With mTASK, we obtain for hexagonal MgMoTiC [No. 186] (using the TiMoInC cell parameters) a DOS near E_F (about ±0.2 eV) of 0.608 states/eV per atom.
With GGA-PBEsol, we obtain for tetragonal RbCs3Se2 [No. 122] a volume per atom of 46 Å^3/atom.
With HSE, we obtain for monoclinic SnPdTeSe3 [No. 4] (ε_[010] = +1%, uniaxial) a calculated lowest direct bandgap of 0.855 eV.
With PBEsol+DMFT, we obtain for tetragonal PdNiMn2 [No. 129] (remark: not the ground state) a highest long-lived on-site d-electron moment in the paramagnetic (PM) phase of 3.712 μ_B and a largest instantaneous d-electron local moment of 3.835 μ_B.
Measurements on Kr (solid, Fm-3m) find an electron mass of 0.5 m_e (from Wannier series of methyl iodide impurity, impurity absorption spectra). With MS2, we obtain for cubic krypton [No. 225] an electron band mass of 0.55 m0.
Calculations on Fe4PtNi [P6/mmm] (+2% biaxial strain in the (0001) plane) with PBEsol+SOC yield a net magnetic moment μ of 1.5 μ_B/atom.
Calculations on monoclinic Ni6Ru2Si3Ge [No. 6] with r²SCAN yield a minimum distance from Si to its nearest neighbors of 2.227 Å and a longest Si–neighbour distance in the first coordination sphere of 2.564 Å.
Calculations on tetragonal Ni2CoMgB [No. 123] with vdW-DF yield a calculated E_gap of 0.0 eV.
Calculations on rhombohedral HfAl2SrO6 [No. 155] with LDA yield a calculated lowest direct bandgap of 3.797 eV.
Calculations on cubic NbPbSrNaO6 [No. 216] with MACE-MPA-0 (machine-learned potential) (remark: without LO-TO splitting) yield a highest optical phonon frequency at Γ of 771 cm-1.
Calculations on monoclinic Pd2GeS6 [No. 12] with LDA yield an electron band mass of 0.68 m0.
With MACE-MPA-0 (machine-learned potential), we obtain for monoclinic Ir2PtCoGe2Si6 [No. 6] (-3% (001) biaxial strain) an E_strain of 13.51 meV per atom and an avg. in-plane stress (+ = tension) of -4.658 GPa.
With LDA, we obtain for rhombohedral CrW4NbTiTa [No. 166] (R-3m atomic arrangement with 0% mixed pairs) (remark: doubtful: it includes the strain energy of another functional's geometry) a ΔH_f of 0.0 eV/atom.
With LDA, we obtain for Be3ZnTe3S [R3m] a calculated E_gap of 1.7 eV.
With LDA, we obtain for orthorhombic dicobalt nitride [No. 58] a ΔH_f of -0.2 eV/atom.
With LDA, we obtain for trigonal Cu8Ag [No. 162] (remark: doubtful: it includes the strain energy of another functional's geometry) a ΔH_f of 0.1 eV/atom.